DFT results

Li3CmAs2 (P-3m1) / r2SCAN / ε′(633 nm) 14 / imaginary part of the relative permittivity at 633 nm 9.5
SrInSnH (P3m1) / r2SCAN+rVV10 / Sn 5p orbital occupancy per atom 3.4 / VBM-referenced center of mass of the occupied Sn 5p partial DOS -2.09 eV / H 1s orbital occupancy per atom 1.3 / VBM-referenced center of mass of the occupied H 1s partial DOS -4.56 eV